| formula | symmetry | system | method | remark | result | measured |
|---|---|---|---|---|---|---|
| Cu2BrCl | P-4m2 | - | DFT (PBEsol) | - | shear modulus (VRH average) 11.78 GPa; Hill-averaged Young's modulus 33.11 GPa; mixing energy relative to CuCl and CuBr in the F-43m structure 3.601 meV atom⁻¹; isotropic Poisson ratio (VRH) 0.406; longitudinal sound velocity v_l (polycrystalline) 3.852 km s⁻¹; polycrystalline shear wave velocity 1.535 km s⁻¹ | - |
| WC-type MoN | - | - | r2SCAN meta-GGA | - | density of states within about 0.2 eV of the Fermi energy 0.515 states/eV per atom; mean Fermi velocity ⟨v_F⟩ 6.631 10⁵ m/s | - |
| InGa2As2Sb | P3m1 | neutral In-on-As antisite (next to 1 Ga and 3 In), 24-atom cell | DFT (PBEsol) | - | avg. 1NN radial relaxation around the defect (+ outward, − inward) 0.115 Å; largest displacement of a host atom 0.270 Å | - |
| TaNbCN | P3m1 | Zr substituting for Nb, 25% Zr | r2SCAN meta-GGA | - | density of states within about 0.4 eV of the Fermi energy 0.388 states/eV per atom | - |
| (11-20) trigonal WMoN2 surface | P3m1 | 8.7 Å thick | r²SCAN+rVV10 | - | density of states within about 0.2 eV of the Fermi energy 0.521 states/eV per atom | - |
| trigonal CdZn2O3 | P3m1 | - | DFT (PBEsol) | - | cell parameter a 3.308 Å; lattice parameter c 16.68 Å | - |
| AlGaAs2 | Cm | (010) surface, 7.9 Å film | DFT-LDA | - | ionization energy 5.57 eV | - |
| monoclinic PdTaNbSe6 | Cm | - | DFT (PBE) | doubtful: it includes the strain energy of another functional's geometry | formation energy per atom -0.67 eV atom⁻¹ | - |
| CdZnO2 | P3m1 | neutral Cd interstitial, 36-atom cell, from the pure elements | DFT-LDA | doubtful: it includes the strain energy of another functional's geometry | defect formation energy 1.52 eV | - |
| rhombohedral Cd2SnSiO6 | R3 | - | AM05 | - | electron effective mass m* 0.19 mₑ | - |
| (100) orthorhombic Au3In surface | Pmmn | 9.4 Å thick | DFT-LDA | doubtful: it includes the strain energy of another functional's geometry | E_surf 1.05 J/m^2 | - |
| orthorhombic TiSi | Cmmm | - | AM05 | doubtful: it includes the strain energy of another functional's geometry | formation energy per atom -0.65 eV atom⁻¹ | TiSi (Pnma): formation enthalpy = -39.2 kcal/mol (298 K) |
| trigonal InGa3Se3S | P3m1 | Se-site P (P_Se) (site 3 of 3), site fraction 1/12 | PBE+D3(BJ) | - | cell parameter a 3.798 Å; lattice parameter c 15.52 Å; average bond length at the dopant site (3 nearest neighbors) 2.333 Å; change in average atomic volume -1.966 % | - |
| (001) rutile MoO2 surface | P4_2/mnm | 4.8 Å thick | CHGNet 0.3.0 (machine-learned potential) | - | E_surf 1.16 J/m^2 | - |
| monoclinic Ta2WC3 | P2_1/m | neutral W vacancy (V_W), 24-atom supercell, referenced to the pure elements | r²SCAN+SOC | doubtful: it includes the strain energy of another functional's geometry | defect formation energy 0.65 eV | - |
| (110) B1 PbS surface | - | 18.8 Å thick | r2SCAN meta-GGA | - | electron affinity 3.97 eV | PbS (Fm-3m): electron affinity = 4.6 eV (300 K) |